Computed values

crystal; theory; remark; result
isolated Ta adatom on Cu(100) under 3% biaxial compressive strain; r2SCAN+rVV10; functionals disagree on its spin; "nearest-neighbour distance to Cu at the preferred adsorption site 2.45 Å; elevation above the unadsorbed surface's outermost atom at the energetically lowest site 1.72 Å; Bader charge at the lowest-energy site 0.68 e; magnitude of the adatom's Hirshfeld magnetic moment (spin only) at the lowest-energy site 1.34 μB"
isolated Co adatom on a pseudomorphic Cu monolayer on Ir(111); r2SCAN+rVV10; the added element's arrangement is assumed; "closest Cu separation at the diffusion saddle point (lowest-barrier hop) 2.30 Å; Δz from the clean surface's topmost atom, at the saddle point of the hop with the lowest activation energy 1.68 Å; Bader partial charge at the lowest-barrier hop's transition state 0.16 e; abs(ms) of the adatom from Hirshfeld partitioning, saddle point of the lowest-barrier hop 2.16 μB"
Ru adatom on pseudomorphic 2 ML Cu/W(110); r2SCAN+rVV10; "a lower site may have been missed; probably depends on the cell's size; functionals disagree on its spin; the added element's arrangement is assumed"; "closest Cu separation at the diffusion saddle point (lowest-barrier hop) 2.37 Å; Δz from the clean surface's topmost atom, at the saddle point of the hop with the lowest activation energy 0.25 Å; Bader partial charge at the lowest-barrier hop's transition state -0.12 e; abs(ms) of the adatom from Hirshfeld partitioning, saddle point of the lowest-barrier hop 1.67 μB"